| compound | space group | theory | result | experiment |
|---|---|---|---|---|
| tetragonal tantalum oxide phosphate (TaO(PO4)) | P41 | DFT-r2SCAN | density 5.39 g/cm^3; cohesive energy E_c 6.42 eV per atom | - |
| hexagonal LaC8 | P6/mmm | DFT-r2SCAN | density 3.85 g/cm^3; decomposition energy (negative if stable) 46 meV atom⁻¹; cohesive energy E_c 7.28 eV per atom; N(E_F) 0.16 per eV per atom | - |
| Zr2Pt | Fd-3m | DFT-r2SCAN | density 10.04 g/cm^3; decomposition energy (negative if stable) 36 meV atom⁻¹; cohesive energy E_c 6.48 eV per atom; N(E_F) 0.63 per eV per atom | - |
| monoclinic ScTeBr | P21/m | r2SCAN+D4 | density 4.49 g/cm^3; decomposition energy (negative if stable) 38 meV atom⁻¹ | - |
| tetragonal SrPdN | P42/mmc | DFT-PBE | density 6.04 g/cm^3; decomposition energy (negative if stable) 50 meV atom⁻¹; cohesive energy E_c 4.04 eV per atom; N(E_F) 0.42 per eV per atom | - |
| cubic AuAlSi | F-43m | r2SCAN+rVV10 | density 7.95 g/cm^3; decomposition energy (negative if stable) 143 meV atom⁻¹; cohesive energy E_c 4.24 eV per atom; N(E_F) 0.20 per eV per atom | - |
| Tl9Te7 | I4/m | r2SCAN+rVV10 | density 8.72 g/cm^3; decomposition energy (negative if stable) 33 meV atom⁻¹; cohesive energy E_c 2.69 eV per atom; N(E_F) 0.18 per eV per atom | - |
| K3Ba2Cu2 | P-6m2 | DFT-PBEsol | density 2.57 g/cm^3; N(E_F) 0.72 per eV per atom | - |
| NaCu2ZnS3 | R3m | DFT-r2SCAN | density 4.13 g/cm^3; decomposition energy (negative if stable) 48 meV atom⁻¹; cohesive energy E_c 3.43 eV per atom; N(E_F) 0.45 per eV per atom | - |
| orthorhombic RaAg2GeSe4 | I222 | r2SCAN+rVV10 | density 6.30 g/cm^3; decomposition energy (negative if stable) -19 meV atom⁻¹; cohesive energy E_c 3.68 eV per atom | - |
| hexagonal LiYSn | P63mc | r2SCAN+rVV10 | density 5.16 g/cm^3; decomposition energy (negative if stable) 8 meV atom⁻¹; cohesive energy E_c 3.92 eV per atom; N(E_F) 0.18 per eV per atom | - |
| cubic NaLiSr2H6 | Fm-3m | r2SCAN+rVV10 | density 2.90 g/cm^3; decomposition energy (negative if stable) 73 meV atom⁻¹; cohesive energy E_c 2.57 eV per atom | - |
| rocksalt barium monoselenide | Fm-3m | r2SCAN+rVV10 | density 4.98 g/cm^3; decomposition energy (negative if stable) -340 meV atom⁻¹; cohesive energy E_c 4.86 eV per atom | density 5.02 g/cm³ (cubic, 298 K), cohesive energy 800 kJ/mol (heats of formation) |
| hexagonal La2Al2I | P-6m2 | r2SCAN+rVV10 | density 5.18 g/cm^3; decomposition energy (negative if stable) 6 meV atom⁻¹; cohesive energy E_c 4.41 eV per atom; N(E_F) 0.46 per eV per atom | - |
| cubic Li2TlIn | Fm-3m | DFT-r2SCAN | density 6.98 g/cm^3; decomposition energy (negative if stable) 21 meV atom⁻¹; cohesive energy E_c 2.20 eV per atom; N(E_F) 0.30 per eV per atom | - |
| rocksalt caesium hydride | - | DFT-r2SCAN | density 3.42 g/cm^3; cohesive energy E_c 1.77 eV per atom | density 3.41 g/cm³ (cubic), cohesive energy 82 kcal/mol |
| D022 TaPt3 | I4/mmm | DFT-r2SCAN | density 20.41 g/cm^3; decomposition energy (negative if stable) 12 meV atom⁻¹; cohesive energy E_c 7.01 eV per atom; N(E_F) 0.35 per eV per atom | - |
| orthorhombic BaAuGe | Fmm2 | DFT-r2SCAN | density 7.99 g/cm^3; decomposition energy (negative if stable) 15 meV atom⁻¹; cohesive energy E_c 3.86 eV per atom; N(E_F) 0.39 per eV per atom | - |
| monoclinic NaGeNbO5 | P21/c | r2SCAN+rVV10 | density 4.40 g/cm^3; decomposition energy (negative if stable) 12 meV atom⁻¹; cohesive energy E_c 5.72 eV per atom | - |
| trigonal KLi5Se3 | P3m1 | r2SCAN+rVV10 | density 3.01 g/cm^3; decomposition energy (negative if stable) 75 meV atom⁻¹; cohesive energy E_c 3.25 eV per atom | - |
| cubic Mo6ReRh | Pm-3 | DFT-r2SCAN | density 11.67 g/cm^3; decomposition energy (negative if stable) 62 meV atom⁻¹; cohesive energy E_c 5.84 eV per atom; N(E_F) 0.79 per eV per atom | - |
| Hf2SnP | P63/mmc | DFT-r2SCAN | density 10.27 g/cm^3; decomposition energy (negative if stable) 55 meV atom⁻¹; cohesive energy E_c 5.73 eV per atom; N(E_F) 0.68 per eV per atom | - |
| hexagonal BaYbIn2Pb2 | P-6m2 | DFT-r2SCAN | density 8.06 g/cm^3; decomposition energy (negative if stable) 36 meV atom⁻¹; cohesive energy E_c 2.99 eV per atom; N(E_F) 0.15 per eV per atom | - |
| trigonal Bi2Ge2S5 | P-3m1 | optB86b-vdW | density 5.72 g/cm^3; decomposition energy (negative if stable) 41 meV atom⁻¹ | - |